Simulation summary

With r²SCAN+D4, we obtain for the (0001) surface of GaGeTe (R-3m) an ionization potential of 5.17 eV. With r²SCAN, we obtain for a (001)-oriented monoclinic GaB15As8P8 surface (C2, no. 5) an ionization potential of 4.78 eV. Calculations on the (001) surface of orthorhombic vanadium pentoxide (V2O5) (Pmmn, no. 59) with r²SCAN yield an ionization potential of 9.08 eV. Calculations on the (102) surface of Mg3HgTe4 (I-42m) with r²SCAN+rVV10 yield an ionization potential of 5.84 eV. With r²SCAN+D4, we obtain for a (001)-oriented triclinic VS2Cl2 surface (P-1, no. 2) an ionization potential of 6.25 eV. With r²SCAN, we obtain for a (10-1)-oriented monoclinic LaIn3S6 surface (P21/m, no. 11) an ionization potential of 6.23 eV. With r²SCAN+rVV10, we obtain for the (120) surface of MgSnN2 (Pna21) an ionization potential of 4.72 eV. Calculations on the (100) surface of orthorhombic GeVO(PO4) (Pna21, no. 33) with r²SCAN yield an ionization potential of 4.36 eV. With r²SCAN+rVV10, we obtain for the (100) surface of monoclinic cadmium diarsenide (CdAs2) (P21/c, no. 14) an ionization potential of 4.32 eV. Calculations on the (001) surface of tetragonal zinc aluminum telluride (ZnAl2Te4) (I-42m, no. 121) with r²SCAN+rVV10 yield an ionization potential of 4.93 eV. With r²SCAN+U+rVV10, we obtain for the (111) surface of Cu5O2(PO4)2 (P-1) an ionization potential of 7.68 eV. Calculations on a (010)-oriented monoclinic AgZnInTe3 surface (Cm, no. 8) with r²SCAN+rVV10 yield an ionization potential of 5.30 eV.